{"compound": "a shorted capacitor of wurtzite AlN (0001) between O-ended IrO2(100) electrodes", "system": "8 cation planes thick, rutile IrO2 strained to fit the film, single domain", "method": "r2SCAN+rVV10", "remark": "this method missed its lab check; an electrode reconstructed; an interface reacted; includes any change in the interface's bonding", "change in electron Schottky barrier height on polarization reversal (P away from minus toward the electrode) [eV]": 0.30, "n-type SBH difference between polarization states (away from minus toward the electrode, scaled to large film thickness) [eV]": 0.30, "λ_eff of the electrode/film interface [angstrom]": 0.010}
{"compound": "a shorted capacitor of wurtzite AlN (0001) between IrAl(110) electrodes", "system": "8 cation planes thick, CsCl-type IrAl strained to fit the film, abrupt single-domain model", "method": "PBEsol with a finer k-mesh on r2SCAN+rVV10 geometries", "remark": "the same calculation in r2SCAN+rVV10 missed its lab check; the electrode is strained by up to 5.8%; sensitive to the k-mesh; includes any change in the interface's bonding", "change in electron Schottky barrier height on polarization reversal (P away from minus toward the electrode) [eV]": 0.05}
{"compound": "SrRuO3/t-PbTiO3 (P4mm)/SrRuO3 (001) junction with RuO2-terminated electrodes at zero bias (short circuit)", "system": "film: 17 cation layers, termination: PbO, biaxial strain: -3%, electrodes: SrRuO3 (cubic perovskite) strained to the film, model: abrupt single-domain", "method": "LDA on r2SCAN+rVV10 geometries", "remark": "the same calculation in r2SCAN+rVV10 missed its lab check; sensitive to spin; carriers spilled into the film in r2SCAN+rVV10, so barriers and fields reflect a pinned band edge, not the interface; includes any change in the interface's bonding", "change in electron Schottky barrier height on polarization reversal (P away from minus toward the electrode) [eV]": 1.66}
{"compound": "(001)-oriented polar orthorhombic Hf0.5Zr0.5O2 (space group Pca2_1) between short-circuited (110)-oriented molybdenum electrodes", "system": "8 cation planes thick, ordered alloy, bcc Mo strained to fit the film, abrupt single-domain model, polarization counted from cubic fluorite, with Ta in place of all the outermost cations and 1/2 O added for each outermost cation at its top interface, at the top electrode", "method": "LDA on r2SCAN+rVV10 geometries", "remark": "the same calculation in r2SCAN+rVV10 missed its lab check; includes any change in the interface's bonding", "change in electron Schottky barrier height on polarization reversal (P away from minus toward the electrode) [eV]": 0.71}
{"compound": "SrMoO3/t-PbZr0.5Ti0.5O3 (P4mm)/SrMoO3 (001) junction with MoO2-terminated electrodes at zero bias (short circuit)", "system": "17 cation planes thick, ending in PbO, ordered alloy, cubic perovskite SrMoO3 strained to fit the film, abrupt single-domain model", "method": "RPBE on r2SCAN+rVV10 geometries", "remark": "the same calculation in r2SCAN+rVV10 missed its lab check; sensitive to spin; carriers spilled into the film in r2SCAN+rVV10, so barriers and fields reflect a pinned band edge, not the interface; includes any change in the interface's bonding", "change in electron Schottky barrier height on polarization reversal (P away from minus toward the electrode) [eV]": 1.10}
{"compound": "wurtzite Al0.67Sc0.33N(0001) film sandwiched between Ru-terminated RuAl(001) electrodes under short-circuit conditions", "system": "thickness 8 cation layers, zigzag-chain ordering of the minority cation, RuAl in the CsCl structure strained to the film's in-plane lattice, single domain, abrupt interfaces", "method": "r2SCAN+rVV10", "remark": "this method missed its lab check; the electrode is strained by up to 5.5%; includes any change in the interface's bonding", "change in electron Schottky barrier height on polarization reversal (P away from minus toward the electrode) [eV]": 0.64, "n-type SBH difference between polarization states (away from minus toward the electrode, scaled to large film thickness) [eV]": 0.67, "λ_eff of the electrode/film interface [angstrom]": 0.028}
{"compound": "a shorted capacitor of polar (Pca21) Hf0.5Zr0.5O2 (001) between N-ended WN(0001) electrodes", "system": "8 cation planes thick, ordered alloy, NiAs-type WN strained to fit the film, abrupt single-domain model, polarization counted from cubic fluorite", "method": "RPBE on r2SCAN+rVV10 geometries", "remark": "the same calculation in r2SCAN+rVV10 missed its lab check; the electrode is strained by up to 7.2%; the relaxation didn't fully converge; an electrode reconstructed; includes any change in the interface's bonding", "change in electron Schottky barrier height on polarization reversal (P away from minus toward the electrode) [eV]": -1.38}
{"compound": "shorted Hf0.5Zr0.5O2-based FeCAP (Pca21 phase, (001) orientation) with CoSi2(001) electrodes terminated by silicon", "system": "8 cation planes thick, ordered alloy, fluorite-type CoSi2 strained to fit the film, abrupt single-domain model, polarization counted from cubic fluorite, with 1 O removed for each outermost cation at its top interface, at the bottom electrode", "method": "r2SCAN+rVV10", "remark": "this method missed its lab check; the electrode is strained by up to 5.1%; includes any change in the interface's bonding", "change in electron Schottky barrier height on polarization reversal (P away from minus toward the electrode) [eV]": -0.22, "n-type SBH difference between polarization states (away from minus toward the electrode, scaled to large film thickness) [eV]": -0.24, "λ_eff of the electrode/film interface [angstrom]": -0.020}
{"compound": "short-circuited Cu(001)/wurtzite AlN(0001)/Cu(001) capacitor", "system": "ferroelectric: 8 cation layers, single domain, electrodes: FCC Cu strained to the ferroelectric, interfaces: abrupt", "method": "RPBE on r2SCAN+rVV10 geometries", "remark": "the same calculation in r2SCAN+rVV10 missed its lab check; the electrode is strained by up to 6.4%; includes any change in the interface's bonding", "change in electron Schottky barrier height on polarization reversal (P away from minus toward the electrode) [eV]": 0.81}
{"compound": "shorted metal-insulator-metal capacitor with RuAl(110) electrodes and a wurtzite GaN(0001) dielectric", "system": "monodomain ferroelectric 8 cation layers thick, CsCl-type RuAl constrained to its in-plane lattice, abrupt interfaces", "method": "PBEsol on r2SCAN+rVV10 geometries", "remark": "the same calculation in r2SCAN+rVV10 missed its lab check; the electrode is strained by up to 7.6%; includes any change in the interface's bonding", "change in electron Schottky barrier height on polarization reversal (P away from minus toward the electrode) [eV]": -0.36}
{"compound": "short-circuited Pt(111)/wurtzite Al0.67Sc0.33N(0001)/Pt(111) capacitor", "system": "8 cation planes thick, ordered alloy with zigzag chains of the rarer cation, fcc Pt strained to fit the film, abrupt single-domain model, with 1/3 N removed for each outermost cation at its top interface, at the top electrode", "method": "LDA on r2SCAN+rVV10 geometries", "remark": "the same calculation in r2SCAN+rVV10 missed its lab check; a band edge may be pinned at the Fermi level; includes any change in the interface's bonding", "change in electron Schottky barrier height on polarization reversal (P away from minus toward the electrode) [eV]": 1.24}
{"compound": "short-circuited Pt/PbTiO3/Pt heterostructure (tetragonal P4mm film, all layers (001)-oriented)", "system": "17 cation planes thick, ending in TiO2, fcc Pt strained to fit the film, abrupt single-domain model, with Sn in place of all the outermost cations at its top interface, at the bottom electrode", "method": "r2SCAN+rVV10", "remark": "this method missed its lab check; carriers spilled into the film in r2SCAN+rVV10, so barriers and fields reflect a pinned band edge, not the interface; includes any change in the interface's bonding", "change in electron Schottky barrier height on polarization reversal (P away from minus toward the electrode) [eV]": 0.71, "n-type SBH difference between polarization states (away from minus toward the electrode, scaled to large film thickness) [eV]": 0.66, "λ_eff of the electrode/film interface [angstrom]": 0.032}
{"compound": "short-circuited RhAl(110)/ZrO2(001)/RhAl(110) capacitor with a ferroelectric Pca2_1 film", "system": "t_FE = 8 cation layers, RhAl (CsCl type) strained to the FE, abrupt interfaces, single domain, P referenced to Fm-3m fluorite", "method": "PBEsol with a finer k-mesh on r2SCAN+rVV10 geometries", "remark": "the same calculation in r2SCAN+rVV10 missed its lab check; includes any change in the interface's bonding", "change in electron Schottky barrier height on polarization reversal (P away from minus toward the electrode) [eV]": -0.15}
{"compound": "ferroelectric o-phase (Pca21) Hf0.5Zr0.5O2 (001) layer between two grounded Ti-terminated TiN (111) contacts", "system": "8 cation planes thick, ordered alloy, rock-salt TiN strained to fit the film, abrupt single-domain model, polarization counted from cubic fluorite, with 1 O removed for each outermost cation at its top interface, at the bottom electrode", "method": "LDA on r2SCAN+rVV10 geometries", "remark": "the same calculation in r2SCAN+rVV10 missed its lab check; a band edge is near the Fermi level in r2SCAN+rVV10, so carriers may spill into the film; includes any change in the interface's bonding", "change in electron Schottky barrier height on polarization reversal (P away from minus toward the electrode) [eV]": 0.24}
{"compound": "short-circuited W(110)/wurtzite AlN(0001)/W(110) capacitor", "system": "12 cation layers thick, bcc W strained to match the film, abrupt interfaces, single domain", "method": "PBEsol on r2SCAN+rVV10 geometries", "remark": "the same calculation in r2SCAN+rVV10 missed its lab check; includes any change in the interface's bonding", "change in electron Schottky barrier height on polarization reversal (P away from minus toward the electrode) [eV]": -0.81}
{"compound": "short-circuited RuAl(110)/ZrO2(001)/RuAl(110) capacitor with a ferroelectric Pca2_1 film", "system": "t_FE = 8 cation layers, RuAl (CsCl type) strained to the FE, abrupt interfaces, single domain, P referenced to Fm-3m fluorite", "method": "PBEsol with a finer k-mesh on r2SCAN+rVV10 geometries", "remark": "the same calculation in r2SCAN+rVV10 missed its lab check; includes any change in the interface's bonding", "change in electron Schottky barrier height on polarization reversal (P away from minus toward the electrode) [eV]": -0.17}